cubic Ti6Sn2O (space group Fm-3m, No. 225) by r²SCAN+rVV10 → volume 15.9 Å3/atom
cubic CdSe (space group Fm-3m, No. 225), at 1 GPa by SCAN (remark: doubtful: the average over energy may be far from the value at the Fermi level itself, and can even change the other way) → D(E) averaged from about 0.2 eV below to about 0.2 eV above EF 0.209 states/eV per atom, average Fermi velocity 3.381 10⁵ m/s